Calculated properties

With r2SCAN meta-GGA, we obtain for ZnCuTi6 [P4/mmm] a N(E_F) of 1.20 per eV per atom.

With r2SCAN meta-GGA, we obtain for Cu2IrGa [F-43m] a N(E_F) of 0.35 per eV per atom.

Calculations on ScCmO4 [P4/mmm] with r2SCAN meta-GGA yield a N(E_F) of 0.31 per eV per atom.

With r2SCAN meta-GGA, we obtain for BiPt7Sb2 [I4/mmm] a N(E_F) of 0.28 per eV per atom.